Computed values

We ran HSE06 on the Bi_Sn defect in hexagonal SnTi3 (substituted fraction x = 1/6) (remark: doubtful: it includes the strain energy of another functional's geometry) and found that its substitution energy is 0.78 eV.

We ran MACE-MPA-0 (machine-learned potential) on a (10-10)-oriented AlBa2 surface (P-62m) (thickness t = 7.6 Å) and found that its surface energy γ is 0.33 J/m2.

When a (11-20)-oriented CGe3Si2 surface (P3m1) (thickness t = 3.7 Å) is calculated with r2SCAN, the electron affinity χ is 4.33 eV.

When the Cu_i^{×} defect in Hf3S5Se5Ta2 (P3m1) (supercell of 45 atoms) is calculated with r2SCAN, the DOS near E_F (about ±0.4 eV) is 0.352 states/eV per atom.

When CuSi4Zr2 (Cmcm) is calculated with r2SCAN, the formation enthalpy is -0.60 eV/atom.

When CCr2Cu (Pmmn) is calculated with PBEsol, the formation enthalpy is 0.06 eV/atom.

When a neutral Ti-on-Pd antisite (5-fold site) in Sr2TiPd3As4 (P-4m2) (40-atom cell, from the pure elements) is calculated with LDA (remark: doubtful: it includes the strain energy of another functional's geometry), the formation energy E_f is 0.82 eV.

When a (100)-oriented CaGe2Rh2 surface (P4/nmm) (thickness t = 8.4 Å) is calculated with r2SCAN, the surface energy γ is 1.22 J/m2.